First-principles data

At the r²SCAN level, MoS10Ta4 [R3m, rhombohedral] (remark: doubtful: it includes the strain energy of another functional's geometry) shows a heat of formation of -1.16 eV atom⁻¹.
At the r2SCAN+SOC level, an AgPd8Zn2(100) slab [C2/m, monoclinic] (film thickness 13.1 Å) (remark: doubtful: it includes the strain energy of another functional's geometry) shows a surface energy per unit area of 1.69 J m-2.
At the MS-PBEl level, Nb4SSe [Imma, orthorhombic] (remark: doubtful: it includes the strain energy of another functional's geometry) shows a Nb2Se–Nb2S mixing energy (P4/nmm endmembers as reference) of 1.658 meV per atom.
According to LDA, Cd incorporated on the In sublattice in InSn [P-6m2, hexagonal] (substituted fraction x = 1/18) (remark: doubtful: it includes the strain energy of another functional's geometry) has an energy of substitution of 0.18 eV.
At the r2SCAN+D3(BJ)-ATM level, Ca incorporated on the Mg sublattice (site 3 of 3) in InMg5 [C2/m, monoclinic] (substituted fraction x = 1/45) shows an energy of substitution of -0.06 eV.
At the LDA level, a film with its surfaces parallel to the (100) planes of AgPd8 (roughly 8 Å in thickness, a {110} face of the cubic parent, outermost palladium substituted with cobalt) shows a vacuum work function of 4.21 eV.
At the r²SCAN level, WAlO4 [Cmmm] shows a density of states within about 0.4 eV of the Fermi energy of 0.172 states/eV per atom.
At the PET-OMAD-S (machine-learned potential) level, Ga4In8P3Sb9 [Fmm2, orthorhombic] shows a volume per atom of 30.0 Å³ per atom.